According to HSE06, MgRe2N4 in Pnnm has a computed band-gap energy of 0.87 eV.
According to r2SCAN, AlIrO$_3$ in #194 has a bulk elastic modulus of 257 GPa.
At the r²SCAN+rVV10 level, the (10$\bar{1}$) facet of In$_3$Te$_2$Se$_2$ in #12 shows a specific surface energy of 0.36 J m-2.
According to r2SCAN, tungsten hemicarbide in #162 has a mass density of 16.85 g/cm3, an energy relative to competing phases of 127 meV atom⁻¹, a cohesion energy of 7.84 eV per atom and an electronic density of states at the Fermi level N(E$_F$) of 0.54 per eV per atom. Experiment gives W2C (hexagonal) a density of 17.34 g/cm³ (theoretical) and a cohesive energy of 8.44 eV per atom (atomization energy from thermochemical data at 298 K).
According to r2SCAN, Ni$_6$In$_2$C in #225 has a magnetization M of 0.00 μB/atom.
According to r2SCAN, the (10-14) surface of RbThS2 in R-3m has an E$_{vac}$ − E$_F$ of 1.84 eV.
At the r2SCAN level, YPd$_6$O$_8$ in #225 shows a computed band-gap energy of 0.00 eV.
At the HSE06 level, diindium pentatelluride in #87 shows a computed band-gap energy of 1.52 eV.
According to r2SCAN, the (210) facet of MgPd$_4$ in #198 has an E$_{vac}$ − E$_F$ of 4.39 eV.
At the r2SCAN level, Ni$_4$O$_7$ in #156 shows a mass density of 4.86 g/cm3, an energy relative to competing phases of 186 meV atom⁻¹ and a cohesion energy of 4.29 eV per atom.
According to r²SCAN+rVV10, Zr$_3$In$_2$C$_2$Bi$_2$ in #166 has a magnetization M of 0.00 μB/atom.
According to r2SCAN, Fe$_2$Ga in #164 has a bulk elastic modulus of 159 GPa.